Crystal & Case & Functional & Result \\
\hline
gas-phase conversion of AlH(CH$_{3}$)Cl to AlHCl$_{2}$ via protonolysis by HCl with release of CH$_{4}$ & - & ωB97X-D3(BJ) & r(Al–Cl) for the bond formed in the first product 2.08 Å; Mayer bond order (MBO) of the newly formed Al–Cl bond in the first product 1.23; Hirshfeld stockholder charge on the first product's aluminum atom 0.54 e; H–C internuclear separation for the new bond in the second-listed product 1.10 Å; BO_Mayer(H–C) of the new bond in product 2 1.00 \\
gas-phase ligand-exchange TS for MoH(O)$_{2}$Cl + AlH$_{3}$ → MoH$_{2}$(O)$_{2}$ + AlH$_{2}$Cl & spin multiplicity 1, reaction step 1/2 & ωB97X-D3(BJ) & Al-Cl internuclear distance for the bond formed in going from reactants to products 3.80 Å; Mayer bond order for the aluminum–chlorine bond established in the course of the reaction 0.00 \\